Simulation summary

DFT (LDA) predicts that a Na atom occupying a Hf lattice site (Na_Hf) in HfGeO4 (space group No. 15) (sublattice concentration 1/4) has a cell spin magnetic moment of 3 μB and a maximum local spin moment of 0.644 μB.

DFT (r2SCAN) gives a Mn atom occupying an In lattice site (Mn_In) in hexagonal InGdO3 (sublattice concentration 1/6) a cell spin magnetic moment of 46 μB and a maximum local spin moment of 6.927 μB.

AM05 predicts that a neutral Te vacancy defect (Vac_Te) in Pb2SeTe (space group No. 129) (supercell size: 32 atoms) has a cell spin magnetic moment of 0.002 μB and a maximum local spin moment of 0.000 μB.

DFT (PBEsol) gives a Cu atom occupying a Si lattice site (Cu_Si) in thortveitite (Sc2Si2O7) (space group No. 12) (Cu doping level: 25%) (remark: doubtful: the moment doesn't fit the electron count, so bands are partly filled on this k-mesh) a cell spin magnetic moment of 2.5 μB and a maximum local spin moment of 0.877 μB.

DFT (LDA) gives a neutral K vacancy defect (Vac_K) in Na2KAsI6 (space group No. 146) (supercell size: 40 atoms) (remark: doubtful) a cell spin magnetic moment of 0.002 μB and a maximum local spin moment of 0.000 μB.

r²SCAN+D3(BJ)-ATM gives a neutral Al vacancy defect (Vac_Al) (site 4 of 4) in Al4CdP4Se (space group No. 160) (supercell size: 40 atoms) a cell spin magnetic moment of 1 μB and a maximum local spin moment of 0.168 μB.

DFT (r2SCAN) predicts that a neutral Mn-on-P antisite in MnMoP2 (space group P63/mmc) (32-atom cell) (remark: doubtful: this method may have relaxed the cell to another structure than the given one) has a cell spin magnetic moment of 23.15 μB and a maximum local spin moment of 3.731 μB.

DFT (LDA) predicts that a Rh atom occupying a Ga lattice site (Rh_Ga) in zinc blende GaN (space group No. 216) (sublattice concentration 1/16) has a cell spin magnetic moment of 2.001 μB and a maximum local spin moment of 1.020 μB.

r²SCAN+D3(BJ)-ATM predicts that a Cd atom occupying a Ga lattice site (Cd_Ga) in Al3Ga2N5 (space group No. 44) (sublattice concentration 1/10) has a cell spin magnetic moment of 1 μB and a maximum local spin moment of 0.276 μB.

DFT (r2SCAN) predicts that a neutral Rh vacancy in Fe5Rh (space group P-3m1) (36-atom cell) (remark: doubtful) has a cell spin magnetic moment of 86.29 μB.

r²SCAN+rVV10 gives a P atom occupying a S lattice site (P_S) (site 1 of 3) in Pt2HfS3Se3 (space group No. 156) (sublattice concentration 1/12) (remark: doubtful: the moment doesn't fit the electron count, so bands are partly filled on this k-mesh) a cell spin magnetic moment of 0.561 μB and a maximum local spin moment of 0.087 μB.

DFT (r2SCAN) gives a neutral Cs vacancy in CsAsH2 (space group Cm) (48-atom cell) (remark: doubtful: the moment doesn't fit the electron count, so bands are partly filled on this k-mesh) a cell spin magnetic moment of 0.777 μB and a maximum local spin moment of 0.053 μB.

DFT (LDA) predicts that an As atom occupying a Se lattice site (As_Se) (site 2 of 3) in Cd7Se6Te (space group No. 119) (sublattice concentration 1/12) (remark: doubtful) has a cell spin magnetic moment of 0.391 μB and a maximum local spin moment of 0.088 μB.

DFT (r2SCAN) gives a Ge atom occupying an Al lattice site (Ge_Al) (next to 2 P and 2 Sb) in Al3P2Sb (space group No. 119) (sublattice concentration 1/15) a cell spin magnetic moment of 1 μB and a maximum local spin moment of 0.135 μB.

DFT (r2SCAN) gives a Mg atom occupying an In lattice site (Mg_In) (site 4 of 6) in GaIn6PAs6 (space group No. 44) (sublattice concentration 1/12) (remark: doubtful) a cell spin magnetic moment of 0.355 μB and a maximum local spin moment of 0.043 μB.

r²SCAN+D3(BJ) predicts that a neutral Ga vacancy defect (Vac_Ga) in AlGaSeS (space group No. 164) (supercell size: 32 atoms) (remark: doubtful: the moment doesn't fit the electron count, so bands are partly filled on this k-mesh) has a cell spin magnetic moment of 0.778 μB and a maximum local spin moment of 0.158 μB.